Simulation summary

| compound | symmetry | theory | magnetic moment [μB per atom] |
|---|---|---|---|
| KGaO2 (potassium metagallate) | I-42d, #122 | rev-vdW-DF2 | 0.0 |